{"formula": "Cu₂Pd", "sg": "#139", "xc": "r²SCAN", "magnitude of CQ(Cu) [MHz]": 2.58, "highest Cu NQR frequency [MHz]": 1.29}
{"formula": "Pd₂Ni₂Fe₃", "sg": "#65", "xc": "r²SCAN", "magnitude of CQ(Pd) [MHz]": 57.5, "highest Pd NQR frequency [MHz]": 17.1}
{"formula": "MoMnNaF₆", "sg": "#163", "xc": "r²SCAN+U", "magnitude of CQ(Mn) [MHz]": 25.1, "highest Mn NQR frequency [MHz]": 7.54, "main component Vzz of the EFG tensor at Mo [×10²¹ V/m²]": 2.97, "EFG asymmetry parameter η at the Mo site": 0.00, "magnitude of CQ(Mo) [MHz]": 1.58, "highest Mo NQR frequency [MHz]": 0.474}
{"formula": "AlAsTe", "sg": "#198", "xc": "r²SCAN", "magnitude of CQ(As) [MHz]": 217, "highest As NQR frequency [MHz]": 109, "main component Vzz of the EFG tensor at Te [×10²¹ V/m²]": 43.1, "EFG asymmetry parameter η at the Te site": 0.00}
{"formula": "VIn₂O₅", "sg": "#63", "xc": "r²SCAN+U", "magnitude of CQ(V) [MHz]": 15.4, "highest V NQR frequency [MHz]": 3.29}
{"formula": "ZnEuCl₄", "sg": "#88", "xc": "r²SCAN+rVV10", "magnitude of CQ(Zn) [MHz]": 7.34, "highest Zn NQR frequency [MHz]": 2.20, "main component Vzz of the EFG tensor at Cl [×10²¹ V/m²]": 10.7, "EFG asymmetry parameter η at the Cl site": 0.51, "magnitude of CQ(Cl) [MHz]": 21.2, "highest Cl NQR frequency [MHz]": 11.0}
{"formula": "CeCs₂I₄Cl₂", "sg": "#12", "xc": "r²SCAN+rVV10", "magnitude of CQ(Cl) [MHz]": 5.94, "highest Cl NQR frequency [MHz]": 3.21}
{"formula": "K5OIBr2", "sg": "Immm", "xc": "r²SCAN+rVV10", "magnitude of CQ(I) [MHz]": 57.5, "highest I NQR frequency [MHz]": 16.0, "main component Vzz of the EFG tensor at Br [×10²¹ V/m²]": 0.85, "EFG asymmetry parameter η at the Br site": 0.96, "magnitude of CQ(Br) [MHz]": 6.33, "highest Br NQR frequency [MHz]": 3.62}
{"formula": "ZrHf₂C₃", "sg": "#164", "xc": "r²SCAN", "magnitude of CQ(Zr) [MHz]": 0.861, "highest Zr NQR frequency [MHz]": 0.258}
{"formula": "MnCaGe₂O₇", "sg": "#5", "xc": "r²SCAN+U", "magnitude of CQ(Mn) [MHz]": 46.0, "highest Mn NQR frequency [MHz]": 13.8, "main component Vzz of the EFG tensor at Ge [×10²¹ V/m²]": 5.92, "EFG asymmetry parameter η at the Ge site": 0.86, "magnitude of CQ(Ge) [MHz]": 28.1, "highest Ge NQR frequency [MHz]": 4.39}
{"formula": "BiEu₂Ba₂AsO", "sg": "#107", "xc": "r²SCAN+rVV10", "magnitude of CQ(Bi) [MHz]": 24.8, "highest Bi NQR frequency [MHz]": 4.13, "main component Vzz of the EFG tensor at As [×10²¹ V/m²]": -1.34, "EFG asymmetry parameter η at the As site": 0.00, "magnitude of CQ(As) [MHz]": 10.1, "highest As NQR frequency [MHz]": 5.05}
{"formula": "Cs3Np3ZrS8", "sg": "R-3m", "xc": "r²SCAN+rVV10", "magnitude of CQ(Zr) [MHz]": 4.43, "highest Zr NQR frequency [MHz]": 1.33}